DFT results

Cu₄CoNb (F4̄3m), biaxially strained by +3% in the (001) plane, cell otherwise fixed by SevenNet-l3i5 (machine-learned potential) => E_strain 29.14 meV/atom, average in-plane stress (tensile positive) 10.88 GPa
PdCsO₆Br (P312), +2.25% (112̄0) biaxial strain by GGA-PBEsol => E_strain 4.657 meV/atom, average in-plane stress (tensile positive) 2.082 GPa
Ni₃CoPt₄Mn (Imm2), +3% (001) biaxial strain by MACE-MPA-0 (machine-learned potential) => E_strain 25.04 meV/atom, average in-plane stress (tensile positive) 9.572 GPa
RbScGaF7 (Amm2), +1.2% uniaxial strain along [001] by r²SCAN => E_strain 0.408 meV/atom, uniaxial stress (tension positive) 1.167 GPa
SiSn (Cm), -1% (001) biaxial strain by LDA => E_strain 2.194 meV/atom, average in-plane stress (tensile positive) -1.283 GPa
Ni₈IrTa₂ (C2/m), biaxially strained by +1.5% in the (001) plane, cell otherwise fixed by PET-OMat-S (machine-learned potential) => E_strain 8.443 meV/atom, average in-plane stress (tensile positive) 7.044 GPa
Ga₈P₇Sb (I4̄2m), +1.6% (001) biaxial strain by PET-OMAD-S (machine-learned potential) => E_strain 3.724 meV/atom, average in-plane stress (tensile positive) 1.737 GPa
SnZnSb₂ (I4̄2d), +3% uniaxial deformation along [100], cell otherwise fixed by BEEF-vdW => E_strain 4.943 meV/atom, uniaxial stress (tension positive) 1.609 GPa